Computed values

crystal & case & functional & remark & thermochemical threshold energy at 0 K [eV] \\
\hline
the gas-phase ion-pair formation e⁻ + PhCOOH → Ph⁺ + HOCO⁻ + e⁻ & parent molecule: benzoic acid & PBE0-D3(BJ)//ωB97X-D3(BJ) & not checked against measurements & 11.51 \\
the gas-phase dissociative electron attachment e⁻ + ZnEt(NiPr2) → ZnEt⁻ + NiPr2 & - & PBE0-D3(BJ)//ωB97X-D3(BJ) & not checked against measurements & 2.20 \\
gas-phase DEA channel MoBr$_2$(CO)$_3$ + e⁻ → MoBr$_2$(CO)$_2$⁻ + CO & - & r2SCAN-D4//ωB97X-D3(BJ) & not checked against measurements; a ground state's spin is unsure & -1.77 \\
gas-phase dissociative ionization e⁻ + AlH(NEt2) → AlH⁺ + NEt2 + 2 e⁻ & - & B2GP-PLYP-D3(BJ)//ωB97X-D3(BJ) & not checked against measurements & 10.61 \\